| compound | symmetry | system | method | work function [eV] |
|---|---|---|---|---|
| HfNb₄N₅(100) surface | I4/m | 10.5 Å slab | r2SCAN | 3.16 |
| Ti₄FeRh(101) surface | P4/mmm | 8.6 Å slab | HSE06 | 3.26 |
| LaPdAuIn(112̄0) surface | R3m | 4.7 Å slab | PBEsol | 3.03 |
| Ru2PtCuAl2 | Cmmm | (010) surface, 12.6 Å film | BLYP | 4.28 |